At the r²SCAN+rVV10 level, SiTe2 (P21/c) shows an average Bader volume of Si of 16.0 Å^3 and an average Bader volume of Te of 42.5 Å^3. According to r²SCAN+rVV10, NaFrPo (P4/nmm) has an average Bader volume of Fr of 49.0 Å^3, an average Bader volume of Na of 11.1 Å^3 and an average Bader volume of Po of 68.4 Å^3. According to DFT-r2SCAN, SrEuCN₂Br₂ (Cm) has an average Bader volume of Sr of 18.8 Å^3, an average Bader volume of Eu of 20.6 Å^3, an average Bader volume of C of 6.6 Å^3, an average Bader volume of N of 18.3 Å^3 and an average Bader volume of Br of 37.7 Å^3. According to r²SCAN+U, RuCoO₄ (I4₁md) has an average Bader volume of Co of 7.1 Å^3, an average Bader volume of Ru of 9.8 Å^3 and an average Bader volume of O of 10.1 Å^3. According to DFT-r2SCAN, La2Mg3Ag4 (Cmce) has an average Bader volume of La of 25.6 Å^3, an average Bader volume of Mg of 8.4 Å^3 and an average Bader volume of Ag of 33.5 Å^3. At the r²SCAN+rVV10 level, Li₃TeSe₃Cl (R3m) shows an average Bader volume of Li of 3.8 Å^3, an average Bader volume of Te of 32.5 Å^3, an average Bader volume of Se of 41.1 Å^3 and an average Bader volume of Cl of 35.0 Å^3. At the DFT-r2SCAN level, Ti₅Sc (C2/c) shows an average Bader volume of Sc of 13.1 Å^3 and an average Bader volume of Ti of 19.0 Å^3. According to DFT-r2SCAN, CrFeNi2 (P4/mmm) has an average Bader volume of Cr of 10.6 Å^3, an average Bader volume of Fe of 10.7 Å^3 and an average Bader volume of Ni of 12.1 Å^3. According to DFT-r2SCAN, TiPd9Te2 (P4/mmm) has an average Bader volume of Ti of 9.5 Å^3, an average Bader volume of Pd of 16.2 Å^3 and an average Bader volume of Te of 19.8 Å^3. At the DFT-r2SCAN level, Co₂PrAs₂ (I4/mmm) shows an average Bader volume of Pr of 19.7 Å^3, an average Bader volume of Co of 12.6 Å^3 and an average Bader volume of As of 19.5 Å^3. According to DFT-r2SCAN, Ir₆Zr₅Sc (C2/m) has an average Bader volume of Sc of 9.4 Å^3, an average Bader volume of Zr of 12.6 Å^3 and an average Bader volume of Ir of 23.1 Å^3. According to r²SCAN+rVV10, BaBe2SnCl8 (R-3) has an average Bader volume of Ba of 27.4 Å^3, an average Bader volume of Be of 1.8 Å^3, an average Bader volume of Sn of 22.1 Å^3 and an average Bader volume of Cl of 29.0 Å^3. At the r²SCAN+U level, LiFeVP₄O₁₄ (P1) shows an average Bader volume of Li of 3.5 Å^3, an average Bader volume of Fe of 7.5 Å^3, an average Bader volume of V of 6.8 Å^3, an average Bader volume of P of 2.8 Å^3 and an average Bader volume of O of 15.8 Å^3. According to r²SCAN+rVV10, C16H16N2O2 (P-1) has an average Bader volume of C of 9.7 Å^3, an average Bader volume of H of 5.9 Å^3, an average Bader volume of O of 16.6 Å^3 and an average Bader volume of N of 13.0 Å^3. According to DFT-r2SCAN, Al₅Ag₇Ca (Imm2) has an average Bader volume of Ca of 13.8 Å^3, an average Bader volume of Ag of 21.7 Å^3 and an average Bader volume of Al of 12.7 Å^3. According to DFT-r2SCAN, CuSbOSe (Pmc21) has an average Bader volume of Cu of 14.5 Å^3, an average Bader volume of Sb of 19.9 Å^3, an average Bader volume of O of 13.6 Å^3 and an average Bader volume of Se of 26.4 Å^3.